## Ge-doped GaN (P63mc, 6.25% of N sites substituted, 2.7×10²¹ cm⁻³), periodic array of neutral dopants, at the undoped r2SCAN lattice, no spin-orbit coupling
DFT (r2SCAN) results
remark: not checked against measurements; the valence band edge is ill-defined
calculated mean energy of the lowest minority-spin Ge p level in the gap (above the valence band edge): 0.55 eV
calculated bottom of the lowest minority-spin Ge p level in the gap (above the valence band edge): -0.31 eV
calculated top of the lowest minority-spin Ge p level in the gap (above the valence band edge): 1.02 eV
filling of the lowest minority-spin Ge p level in the gap: 100 %
share on Ge of the lowest minority-spin Ge p level in the gap: 30 %